Computed values

## gaseous HfF4(thf), name: tetrafluoro(tetrahydrofuran)hafnium
ωB97X-D3(BJ) results
widest F–Hf–O angle: 178 °